Calculated properties

According to DD-PBE0 on HSE06 geometries, a complex of substitutional Al on the Sn site and substitutional Ga on the Sn site in tetragonal rutile SnO2 (charge -1, spin 1/2, about Cs symmetry, nucleus: Sn with 6 O at 2.06 to 2.09 Å, 4.75 Å from the atom with the most spin) (remark: the isotropic part lacks core polarization) has a ¹¹⁹Sn isotropic hyperfine parameter of 15.5 MHz and an anisotropic part (A∥ − a)/2 of the ¹¹⁹Sn hyperfine interaction of 0.48 MHz.